First-principles data

## monolayer of MoS2, then modified (S replaced by 2 O: 2.9 per nm²), recoil ejection of S from the surface, primary knock-on atom S, 2.17 Å deeper than the outermost atom, 4 S–Mo bonds to the slab, directed along the normal toward vacuum, 1.40 nm² cell, 0 K
r2SCAN molecular dynamics results
remark: not checked against measurements
estimated asymptotic outward kinetic energy of S for an initial recoil energy of 7.75 eV: 0.81 eV
estimated asymptotic outward kinetic energy of S for an initial recoil energy of 8.385 eV: 1.72 eV